DFT results

Within PBE, rhombohedral In₅P₄As in R3m is found to have an E_form of -0.2 eV/atom. Within PBE+D3, wurtzite aluminium phosphide in P6₃mc (remark: doubtful: it includes the strain energy of another functional's geometry) is found to have an E_form of -0.7 eV/atom. Measurements on AlP (F-43m) find a formation enthalpy of -39.3 kcal/mol, or -0.852 eV/atom (298 K). LaScTa2O8 in C2 was studied in PBEsol (remark: doubtful: it includes the strain energy of another functional's geometry), where its E_form equals -3.3 eV/atom. Within MACE-MPA-0 (machine-learned potential), a 2D sheet of trigonal In₂GaTe₄ in P3m1 (1 layer) (remark: doubtful: it includes the strain energy of another functional's geometry) is found to have an E_form of -0.3 eV/atom. Within LDA, a 2D sheet of monoclinic In₄Te₂SeS in Cm (1 layer) (remark: doubtful: it includes the strain energy of another functional's geometry) is found to have an E_form of -0.3 eV/atom. Within PBE, β-Sn3N4 in P63/m is found to have an E_form of 0.4 eV/atom. Within SevenNet-l3i5 (machine-learned potential), orthorhombic MgCd₂Zn₂Te₅ in Imm2 is found to have an E_form of -0.6 eV/atom. cubic zinc rhodium oxide (ZnRh₂O₄) in Fd3̄m was studied in WC (remark: doubtful: it includes the strain energy of another functional's geometry), where its E_form equals -0.9 eV/atom. L12 PtAu₃ in Pm3̄m was studied in SevenNet-0 (machine-learned potential), where its E_form equals 0.0 eV/atom. Within PET-OMat-S (machine-learned potential), trigonal FeNiTe₂ in P3̄m1 is found to have an E_form of 0.0 eV/atom. cubic Au₃Cd in Pm3̄m was studied in MS2 (remark: doubtful: it includes the strain energy of another functional's geometry), where its E_form equals -0.1 eV/atom. rhombohedral Hf₂CoAuSn₂ in R3m was studied in PBEsol, where its E_form equals -0.6 eV/atom. Within PBEsol, SnGeBi2Sb2Te8 in C2/m is found to have an E_form of 0.0 eV/atom. Within PBEsol, tetragonal CsBrF in I4/mmm is found to have an E_form of -1.9 eV/atom. orthorhombic VPtNi in Imm2 was studied in PBE, where its E_form equals -0.4 eV/atom. Within PBE+D3(BJ), InAl3O6 in R3 (remark: doubtful: it includes the strain energy of another functional's geometry) is found to have an E_form of -2.7 eV/atom. monoclinic Cu₄In₃AlO₈ in P2/m was studied in r2SCAN, where its E_form equals -1.5 eV/atom. hexagonal manganese bismuth (MnBi) in P6₃/mmc was studied in WC, where its E_form equals 0.3 eV/atom. When it is measured, the formation enthalpy is -4.7 kcal/mol (298 K). Within PBEsol, monoclinic Ge₃SiO₈ in C2/m is found to have an E_form of -2.0 eV/atom. Within PBEsol, rhombohedral K₂ZnS₂O₆ in R3̄m is found to have an E_form of -1.6 eV/atom. ZrMoN2 in P-6m2 was studied in PBEsol, where its E_form equals -1.1 eV/atom. Within MACE-MPA-0 (machine-learned potential), Ge3C in P-6m2 is found to have an E_form of 0.5 eV/atom. monoclinic Hf₄Ti₂C₃N₃ in C2/m was studied in PBE (remark: doubtful: it includes the strain energy of another functional's geometry), where its E_form equals -1.4 eV/atom. Sr6Ca5La3 in Pm was studied in PBEsol, where its E_form equals 0.1 eV/atom.